{"compound": "C10H7N3O5Zn", "space_group": "Cc", "method": "r2SCAN+rVV10 shifted to the HSE06 gap", "n (E ∥ b, λ = 589 nm)": 1.60, "refractive index at 589 nm in a direction 27° from the a axis": 1.92, "principal refractive index at 589 nm (axis inclined 54° to c)": 1.99}